According to HISS, rhombohedral MgZn2In2O6 (#160) has a theoretical min. direct gap of 3.560 eV.

At the r²SCAN+SOC level, tetragonal TaAgAl (#129) shows an E_form of -0.1 eV per atom.

At the HSE06 level, zinc-blende cadmium sulphide (under +1.5% shear between [110] and [001]) shows a theoretical band gap of 1.9 eV. Experiment gives unstrained CdS (sphalerite, F-43m) a band gap of 2.42 eV (298 K).

According to PET-OMat-S (machine-learned potential), tetragonal AgCu2AuSn2 (#107) (under +1.8% shear between [110] and [001]) (remark: doubtful: the result may have an error that comes from the set-up or the analysis) has a softest optical mode frequency at q = 0 (negative if unstable) of 46.71 cm⁻¹.

At the r2SCAN level, K2HfF4BrCl (Cm) shows an ε(0) of 7.

According to r2SCAN, K2TaSBr5 (I4mm) has a softest optical mode frequency at q = 0 (negative if unstable) of -31.69 cm⁻¹, a one-third of the trace of the high-frequency dielectric tensor of 3.580 and a polarization-averaged long-wavelength refractive index of 1.892.

At the HSE06 level, Mg2GeSn (I4/mmm) shows a C13 of 37.23 GPa, a C33 of 97.28 GPa, a C44 of 9.98 GPa and a Poisson's ratio (Voigt–Reuss–Hill average) of 0.413.

According to r²SCAN+rVV10, rhombohedral Ru2CoCu (#166) has a D(E) averaged from about 0.2 eV below to about 0.2 eV above EF of 1.018 states/eV per atom, an average Fermi velocity of 3.935 10⁵ m/s, a spin polarization near EF of 3.06 % and a largest atomic spin magnetic moment of 1.933 μB.

According to HISS, TaTiSiC3 (P3m1) has a D(E) averaged from about 0.2 eV below to about 0.2 eV above EF of 0.238 states/eV per atom.

At the PET-OMAD-S (machine-learned potential) level, tetragonal CaPt3B (#99) (remark: without LO-TO splitting) shows a highest phonon wavenumber at q = 0 (without LO–TO splitting) of 620 cm⁻¹.

At the r²SCAN+SOC level, orthorhombic ScIrGa2 (#63) shows a D(E) averaged from about 0.2 eV below to about 0.2 eV above EF of 0.534 states/eV per atom.

According to PET-MAD-S 1.6 (machine-learned potential), orthorhombic CaBiO2Cl (#63) has a mean atomic volume of 19 Å³/atom.

At the TASK level, Na4Cd2S2TeSe (Cm) shows a theoretical band gap of 2.5 eV.

According to PET-OMat-S (machine-learned potential), monoclinic Pb3SnSe3S (#8) has a mean atomic volume of 29 Å³/atom.

According to PBEsol, cubic Ti6Al2O (#225) has an E_form of -0.9 eV per atom.

At the PBEsol level, rhombohedral HgBe3S3Se (#160) (-2% uniaxial strain parallel to [11-20]) shows a ΔE vs. the undeformed cell of 2.295 meV atom⁻¹ and a uniaxial stress (tension positive) of -2.166 GPa.